Zr2SeS2 (space group C2/m) by r2SCAN meta-GGA => energy of formation -1.77 eV/atom
CaPt4Si2 (space group P42/mnm) by r2SCAN meta-GGA => calculated band gap 0.00 eV
Sc2Ta2C3 (space group C2/m) by r2SCAN meta-GGA => density 8.56 g/cm³, energy above competing phases 42 meV/atom, cohesive energy 7.39 eV/atom, states at Fermi level 0.38 per eV per atom
Zr3C (space group No. 166) by r2SCAN meta-GGA => net moment 0.00 μB/atom